{"compound": "HfCd", "space_group": "P4mm", "method": "r²SCAN", "energy of formation [eV/atom]": -0.09}
{"compound": "ScAlTiO5", "space_group": "Pnma", "method": "HSE06", "net moment [μB/atom]": 0.00}
{"compound": "(1 1 1)-oriented antiperovskite Sr3PbN surface", "method": "r²SCAN", "surface energy [J/m2]": 0.69}
{"compound": "Pb2SnO4", "space_group": "P42/mbc", "method": "r²SCAN", "density [g/cm³]": 8.06, "energy above competing phases [meV/atom]": -24, "cohesive energy [eV/atom]": 4.43}
{"compound": "(0 1 0)-oriented La2Ni3 surface", "space_group": "Cmce", "system": "non-spin-polarized", "method": "r²SCAN", "work function [eV]": 2.59}
{"compound": "Ba2NiGe2", "space_group": "P21/m", "method": "r²SCAN", "largest atomic moment [μB]": 0.27, "magnetisation [T]": 0.00, "size of the spin polarisation at Fermi level [%]": 0.00, "lead of parallel spins over the best other order [meV per magnetic atom]": -9}
{"compound": "MgWO4·H2O", "space_group": "P-1", "method": "r²SCAN", "shear modulus [GPa]": 33, "Young's modulus [GPa]": 77}
{"compound": "AlSeF7", "space_group": "P-1", "method": "rev-vdW-DF2", "energy of formation [eV/atom]": -2.59}
{"compound": "SnGe2", "space_group": "Pmma", "method": "r²SCAN", "density [g/cm³]": 5.45, "energy above competing phases [meV/atom]": 70, "cohesive energy [eV/atom]": 3.60, "states at Fermi level [per eV per atom]": 0.05}
{"compound": "Ca3Co2PdN2", "space_group": "P-4m2", "method": "r²SCAN", "largest atomic moment [μB]": 1.38, "magnetisation [T]": 0.00, "size of the spin polarisation at Fermi level [%]": 0.00, "lead of parallel spins over the best other order [meV per magnetic atom]": -242}
{"compound": "PrAlO3", "space_group": "P21/c", "system": "non-spin-polarized", "method": "r²SCAN", "remark": "4f levels left out", "theoretical band gap [eV]": 4.90}
{"compound": "Cu3Ta7O19", "space_group": "P63/m", "method": "HSE06", "theoretical least direct gap [eV]": 2.69, "theoretical band gap with spin-orbit coupling [eV]": 2.49, "density [g/cm³]": 8.62, "energy above competing phases [meV/atom]": 15}
{"compound": "(0 0 1)-oriented alpha-Cu3V2O8 surface", "space_group": "P-1", "method": "r²SCAN+U", "ionization energy [eV]": 7.24}
{"compound": "Cs3Ca2F7", "space_group": "I4/mmm", "method": "r²SCAN+rVV10", "density [g/cm³]": 4.28, "energy above competing phases [meV/atom]": 0, "cohesive energy [eV/atom]": 4.73}
{"compound": "NaBO2", "space_group": "R-3c", "method": "r²SCAN", "theoretical band gap [eV]": 4.95}
{"compound": "orthorhombic ZnSiN2", "space_group": "Pna21", "system": "neutral point defect V_N, N-rich", "method": "r²SCAN", "defect formation energy [eV]": 5.37}
{"compound": "Hf3Sn2B3", "space_group": "Imma", "method": "r²SCAN", "density [g/cm³]": 10.41, "energy above competing phases [meV/atom]": 178, "cohesive energy [eV/atom]": 6.10, "states at Fermi level [per eV per atom]": 0.37}
{"compound": "KPt4Cu", "space_group": "P-6m2", "method": "r²SCAN", "bulk modulus [GPa]": 150}
{"compound": "Ba23PdMo8O48", "space_group": "P4/m", "method": "r²SCANh", "volume [Å³/atom]": 16.3}
{"compound": "PbZn5S6", "space_group": "C2/m", "method": "r²SCAN+rVV10", "net moment [μB/atom]": 0.00}
{"compound": "NaSbSe2", "space_group": "R-3m", "method": "r²SCAN+rVV10", "volume [Å³/atom]": 25.4}
{"compound": "LuTiO3", "space_group": "R-3", "method": "r²SCAN", "theoretical band gap [eV]": 0.53}
{"compound": "LiMg2Ni3Al2", "space_group": "P4/mmm", "method": "r²SCAN", "bulk modulus [GPa]": 63}
{"compound": "Ni2AuSn4", "space_group": "R-3m", "method": "r²SCAN", "shear modulus [GPa]": 44, "Young's modulus [GPa]": 115}
{"compound": "Ni3Ga4", "space_group": "R-3m", "method": "r²SCAN", "density [g/cm³]": 8.25, "energy above competing phases [meV/atom]": 41, "cohesive energy [eV/atom]": 3.99, "states at Fermi level [per eV per atom]": 0.46}
{"compound": "KZr2O2N", "space_group": "R3m", "method": "r²SCAN", "energy of formation [eV/atom]": -2.47}
{"compound": "BaTbPt4", "space_group": "F-43m", "method": "r²SCAN", "bulk modulus [GPa]": 143}
{"compound": "Bi4Si3O12", "space_group": "I-43d", "method": "r²SCAN", "electronic permittivity by r2SCAN": 3.93}
{"compound": "Sc2ZrRe3Os2", "space_group": "R-3m", "method": "r²SCAN", "bulk modulus [GPa]": 230}
{"compound": "Rh5Cd2SiB2", "space_group": "Pmmm", "method": "r²SCAN", "volume [Å³/atom]": 13.2}
{"compound": "ThTe2", "space_group": "P-3m1", "method": "r²SCAN+D4", "shear modulus [GPa]": 11, "Young's modulus [GPa]": 27}
{"compound": "Ti2MoTe2S4", "space_group": "R-3m", "system": "(0001) surface", "method": "r²SCAN+rVV10", "work function [eV]": 5.92}